2H-MoTe2 in P63/mmc, As on Mo's site; r2SCAN+rVV10; nearest-neighbor As-Te distance (charge state -2): 2.71 Å; off-center displacement of As (charge state -2): 0.85 Å
rhombohedral Sb<sub>2</sub>Te<sub>3</sub> in R-3m, No. 166, arsenic interstitial defect (As<sub>i</sub>); r2SCAN+rVV10; nearest-neighbor As-Te distance (charge state -1): 2.56 Å
trigonal Te in P3121, interstitial As; DD-RSH-CAM; nearest-neighbor As-Te distance (charge state +1): 2.57 Å; nearest-neighbor As-Te distance (charge state 0): 2.56 Å; nearest-neighbor As-Te distance (charge state -1): 2.56 Å
alpha-GeTe in R3m, No. 160, arsenic interstitial defect (As<sub>i</sub>); HSE06; nearest-neighbor As-Te distance (charge state +1): 2.51 Å; nearest-neighbor As-Te distance (charge state 0): 2.48 Å; nearest-neighbor As-Te distance (charge state -1): 2.49 Å